Q: What does r2SCAN+U give for orthorhombic Ag3CuF8 (C222)?
A: The mean Bader basin volume (Ag) is 16.5 Å³, the mean Bader basin volume (Cu) is 9.2 Å³ and the mean Bader basin volume (F) is 15.3 Å³.

Task: estimate the r2SCAN+rVV10 result for ZrSnCl6 (P-31c).
Answer: mean Bader basin volume (Zr) 11.7 Å³, mean Bader basin volume (Sn) 21.9 Å³ and mean Bader basin volume (Cl) 32.5 Å³